bilayer of α-In2Se3 (fourfold side down) midway between AbBcA BcCaB and AbBcA CaAbC stacking, anion positions in capital letters, lowest atomic plane first by rev-vdW-DF2 (remark: not checked against measurements; rough, as the gap is nearly or fully closed; a layer's own planes slip at some shifts, so it may keep its form only by symmetry; sensitive to the choice of valence shells) => energy relative to AbBcA BcCaB stacking 29.35 meV per unit cell, interlayer distance between facing atomic planes 3.114 Å
a bilayer of α-In2Se3-type In2S3 (fourfold side down) in AbBcA AbBcA stacking, sites lettered from the bottom, anions in capitals by rev-vdW-DF2 (remark: not checked against measurements; rough, as the gap is nearly or fully closed; a layer's own planes slip at some shifts, so it may keep its form only by symmetry; sensitive to the choice of valence shells) => energy relative to AbBcA BcCaB stacking 95.06 meV per unit cell, interlayer distance between facing atomic planes 3.686 Å